Simulation summary

r2SCAN+rVV10 predicts that a gain peak (mostly the antisymmetric C-H stretch of CH3 bonded to Si) in the infrared difference spectrum (after less before, reacting groups only, field normal to the surface, 20 cm-1 line width) of the step SiH3CH3(g) → SiH2CH3* + H* (at two bonded surface atoms (bare Ge and bare Ge)) on Si(110) covered with hydrogen except at the reacting site (supercell cross-section 1.3 nm²) (remark: not checked against measurements; the product may have lower forms) has an integrated absorption intensity A gained per cell, as for one IR line of equal height of 2.4 km/mol.